{"formula": "β′-MoO3", "case": "under biaxial strain of -2% in the (001) plane", "xc": "PBEsol", "static dielectric constant": 99.4, "experiment": "unstrained MoO3 (Pnma): static permittivity 35 (298 K)"}
{"formula": "LuInNb2O8", "sg": "Cm", "xc": "PBEsol", "static dielectric constant": 24.8}
{"formula": "ordered Rb0.5K0.5Se0.5S0.5", "sg": "P3m1", "xc": "PBEsol", "static dielectric constant": 6.1}
{"formula": "Mg2RuH6", "sg": "Fm-3m", "xc": "BLYP", "static dielectric constant": 26.2}
{"formula": "MgSc2HfO6", "sg": "R3", "xc": "PBEsol", "static dielectric constant": 17.7}
{"formula": "LiTlS", "sg": "P3m1", "case": "sheared by +3.38% between the [0001] and [1-100] axes", "xc": "PBEsol", "static dielectric constant": 15.4}
{"formula": "SrGeV2O8", "sg": "C2/m", "xc": "r2SCAN", "static dielectric constant": 11.1}
{"formula": "Cs2Na3LiF6", "sg": "C2", "xc": "r2SCAN", "static dielectric constant": 8.7}